Calculated properties

Formula, Symmetry, System, Theory, Remark, Result
trigonal TaMoS3Te, "P3m1, no. 156", "V_Ta (q = 0), calculated in a cell of 24 atoms", PBE+D3(BJ), -, density of states within about 0.4 eV of the Fermi energy 0.387 states/eV per atom
monoclinic Ta3TiGe2Si6, "C2, no. 5", -, r2SCAN, "doubtful: the average over energy may be far from the value at the Fermi level itself, and can even change the other way", density of states within about 0.4 eV of the Fermi energy 0.302 states/eV per atom
cubic ZnSb2, "Pa-3, no. 205", -, PBE+rVV10L, -, density of states within about 0.4 eV of the Fermi energy 0.498 states/eV per atom
rhombohedral RbCd4As3, "R-3m, no. 166", "Se_As (8-fold site), 1 out of 12", PBEsol, -, density of states within about 0.4 eV of the Fermi energy 0.110 states/eV per atom
hexagonal TiMoSe4, "P-6m2, no. 187", -, LDA, -, density of states within about 0.4 eV of the Fermi energy 0.309 states/eV per atom
trigonal Ta2NbWC4, "P3m1, no. 156", -, PBEsol, -, density of states within about 0.4 eV of the Fermi energy 0.252 states/eV per atom
rock-salt CdO, -, "In_Cd, dopant: In, 6.25%", r2SCAN, -, density of states within about 0.4 eV of the Fermi energy 0.036 states/eV per atom
hexagonal ZrSSe, "P-6m2, no. 187", -, GFN1-xTB (tight binding), doubtful: it relaxed to a cell whose proportions differ from the given one's by over 8%, density of states within about 0.4 eV of the Fermi energy 0.602 states/eV per atom
WSiC2, R3m, "Cr substituting for W, 1 in 7", PBE, -, density of states within about 0.4 eV of the Fermi energy 0.414 states/eV per atom; spin polarization near E_F 8.13 %; total spin magnetic moment of the cell 1.66 Bohr magnetons
trigonal Pd2Si, "P31m, no. 157", "V_Si (q = 0) (site 2 of 2), calculated in a cell of 27 atoms", LDA, -, density of states within about 0.4 eV of the Fermi energy 0.351 states/eV per atom
hexagonal NbMoSe4, "P-6m2, no. 187", -, GFN1-xTB (tight binding), doubtful: it relaxed to a cell whose proportions differ from the given one's by over 8%, density of states within about 0.4 eV of the Fermi energy 0.555 states/eV per atom
TlAuP2, R3m, -, optB88-vdW, -, density of states within about 0.4 eV of the Fermi energy 0.566 states/eV per atom
Ba2LaCu2TaO8, P4/mmm, "neutral O vacancy (next to 2 Ta), 28-atom cell", r2SCAN, -, density of states within about 0.4 eV of the Fermi energy 0.141 states/eV per atom
tetragonal NiCuAl2, "P4/mmm, no. 123", -, PBEsol, -, density of states within about 0.4 eV of the Fermi energy 0.232 states/eV per atom
trigonal TaNbN, "P31m, no. 157", "O_i (q = 0), calculated in a cell of 27 atoms", rSCAN, -, density of states within about 0.4 eV of the Fermi energy 0.389 states/eV per atom
monoclinic Fe2PtNi, "P2/m, no. 10", -, PBE, -, density of states within about 0.4 eV of the Fermi energy 0.982 states/eV per atom; spin polarization near E_F -53.05 %; max. atomic spin moment m_s 2.853 Bohr magnetons